Calculated properties

Within transition-state theory on optB88-vdW//r2SCAN+rVV10 (no better than guessing on published processes), the initial uptake of RuO4 after the inhibitor butylphosphonic acid (100 Pa; a full layer wherever it stays) on bare TiN(100) versus amorphous SiO2 with 4.1 OH per nm² (precursor at 10 Pa) (remark: r2SCAN+rVV10 missed its lab check on sticking probabilities; first steps on ideal surfaces, not a film's selectivity; one patch of a glass that a learned potential made; the slab has a lower form; this approach missed its lab check on selectivity; uptake on TiN(100) is rough) is found to have a log10 of the uptake rate on TiN(100) over that on SiO2 (150 °C) of -2.9, a log10 of the uptake rate on TiN(100) over that on SiO2 (250 °C) of -2.6 and a log10 of the uptake rate on TiN(100) over that on SiO2 (350 °C) of -1.7.